Computed values

At the PBEsol level, Pd4Ni3 (R-3m) (+2% biaxial strain in the (0001) plane) shows a cell volume per atom of 13 A^3/atom.

At the LDA level, ReMo2TaS8 (No. 25) shows a hole effective mass (harmonic mean over directions) of 0.711 m_0.

According to LDA, Cs$_{2}$ZnS$_{2}$ (Ibam, orthorhombic) (+4.5% equibiaxial strain in (001)) has an a-axis lattice constant of 7.308 Å, a lattice parameter b of 14.12 Å, a c of 6.115 Å, a crystal density of 4.160 g/cm^3, an average nearest-neighbour interatomic distance of 2.750 Å and a shortest Cs–neighbor distance in the first coordination shell of 3.351 Å.

According to PBEsol, Na2Au2TeSe (P4mm) has an a-axis lattice constant of 4.341 Å, a c of 7.249 Å, a crystal density of 7.860 g/cm^3, an average nearest-neighbour interatomic distance of 2.898 Å, a shortest Te–neighbor distance in the first coordination shell of 2.851 Å and a largest Te–ligand distance in the first coordination shell of 3.160 Å.

At the WC level, NiAg (P-6m2) (remark: doubtful) shows a DOS near E$_{F}$ (about ±0.2 eV) of 1.081 states/eV per atom and a degree of spin polarisation around E$_{F}$ of -53.46 %.

In the lab, unstrained TiN (Fm-3m) shows a Young's modulus of 345 GPa. In the lab, unstrained TiN (cubic, Fm-3m) shows a shear modulus of 192 GPa, a C11 of 631 GPa and a C12 of 171 GPa. According to PBE, TiN (Fm-3m) (on the lattice of VN) has a DOS near E$_{F}$ (about ±0.2 eV) of 0.374 states/eV per atom, an average v$_{F}$ of 7.726 10⁵ m/s, a G$_{VRH}$ of 239.9 GPa, a Hill-averaged Young's modulus of 601.4 GPa, an elastic stiffness constant C$_{11}$ of 880.5 GPa and an elastic stiffness constant C$_{12}$ of 169.5 GPa.

At the PBE level, SrPbRu$_{2}$O$_{6}$ (P4/mmm, tetragonal) shows a net magnetic moment μ of 0.4 μB/atom.

At the PBE+rVV10L level, Sc$_{2}$AlP$_{3}$ (P$\bar{6}$m2, hexagonal) shows a DOS near E$_{F}$ (about ±0.2 eV) of 0.186 states/eV per atom.

According to r²SCAN, VMn$_{2}$Tl (Fm$\bar{3}$m, cubic) (remark: doubtful) has a net magnetic moment μ of 1.2 μB/atom.

According to r²SCAN+D3(BJ), RbAg$_{3}$O$_{2}$ (P$\bar{3}$m1, trigonal) has an effective mass of electrons of 1.44 m_0.

According to optB86b-vdW, KCu$_{4}$Se$_{3}$ (P4/mmm, tetragonal) (+2.4% [100] uniaxial strain) has a DOS near E$_{F}$ (about ±0.2 eV) of 0.426 states/eV per atom.

According to LDA, Pt2IrNiSi4 (Pm) has a DOS near E$_{F}$ (about ±0.2 eV) of 0.256 states/eV per atom.

At the PBEsol level, Pb4Sn2Bi2O13 (Imm2) shows a formation energy of -1.2 eV per atom.

At the SevenNet-l3i5 (machine-learned potential) level, NaCl-type mercury(II) oxide (remark: doubtful: it includes the strain energy of another functional's geometry) shows a total-energy difference E − E_Pnma of 126.8 meV/atom.

In the lab, ZnSe (F-43m) shows a band gap of 2.67 eV (300 K, direct). At the HSE06 level, ZnSe (P6222) shows a calculated band gap E$_{g}$ of 1.8 eV.

At the HSE06 level, GaAlN$_{2}$ (Pmc2$_{1}$, orthorhombic) (-3% [010] uniaxial strain) shows a calculated E$_{g}$^dir of 4.379 eV.

According to MACE-MPA-0 (machine-learned potential), RuCoMnNi (Pmmm) has a formation energy of 0.0 eV per atom.

According to PBEsol, GeSiN$_{2}$O (Cm, monoclinic) (+1% equibiaxial strain in (001)) has an a-axis lattice constant of 5.693 Å, a lattice parameter b of 9.202 Å, a c of 4.980 Å, a crystal density of 3.685 g/cm^3, an average nearest-neighbour interatomic distance of 1.717 Å and a shortest N–neighbor distance in the first coordination shell of 1.720 Å.

At the LDA level, Al4PAs3 (Pc) (remark: doubtful: it includes the strain energy of another functional's geometry) shows a formation energy of -0.5 eV per atom.

At the PBE+U level, TiSi$_{2}$O$_{6}$ (C222, orthorhombic) shows a cell volume per atom of 16 A^3/atom.

According to PBE, TaW$_{6}$ (I4/mmm, tetragonal) (-0.75% equibiaxial strain in (001)) has an ε$_{⊥}$ (normal to the (001) plane) of 0.602 %.

According to PBE+D3(BJ), TaMoS4 (P-6m2) (+1.5% biaxial strain in the (0001) plane) has an a-axis lattice constant of 3.275 Å, a c of 11.96 Å, a crystal density of 6.057 g/cm^3, an average nearest-neighbour interatomic distance of 2.444 Å, a shortest Ta–neighbor distance in the first coordination shell of 2.461 Å and a largest Ta–ligand distance in the first coordination shell of 2.461 Å.

According to MACE-MPA-0 (machine-learned potential), AgGaO2 (I-42d) has an elastic stiffness constant C$_{44}$ of 13.41 GPa and an isotropic Poisson ratio (VRH) of 0.431.

According to PBEsol, an isolated sheet of Bi$_{2}$GaSbTe$_{6}$ has an EA of 4.8 eV.

At the PBE level, Hg$_{5}$Se$_{2}$Te$_{3}$ (C2, monoclinic) (-3% equibiaxial strain in (001)) shows a strain energy of 9.398 meV/atom and a mean in-plane stress σ$_{∥}$ (positive = tensile) of -1.483 GPa.

At the PBEsol level, TaNbCo$_{6}$ (P$\bar{6}$m2, hexagonal) shows a formation energy of -0.2 eV per atom.

According to MEAM (force field), Fe$_{4}$Ni (R$\bar{3}$m, rhombohedral) (pressurized to 6 GPa) has a cell volume per atom of 11 A^3/atom.

According to PBEsol, Al$_{4}$SbAs$_{3}$ (P$\bar{4}$3m, cubic) (under biaxial strain of +2.25% in the (001) plane, other dimensions fixed) has an average nearest-neighbour interatomic distance of 2.537 Å, a shortest As–neighbor distance in the first coordination shell of 2.522 Å and a largest As–ligand distance in the first coordination shell of 2.523 Å.

At the SevenNet-l3i5 (machine-learned potential) level, InSbSeTe2 (Imm2) (+1.2% biaxial strain in the (001) plane) shows a cell volume per atom of 31 A^3/atom.

According to PBEsol, InNaO (P4/mmm, tetragonal) (-1.2% equibiaxial strain in (001)) has a cell volume per atom of 16 A^3/atom.

According to PBEsol, SiO2 (P6222) (+3% biaxial strain in the (0001) plane, other dimensions held) (remark: doubtful) has a hole effective mass (harmonic mean over directions) of 2.579 m_0.

According to PBE, Sc7InN8 (P2/m) (at 3 GPa) has a hole effective mass (harmonic mean over directions) of 0.430 m_0.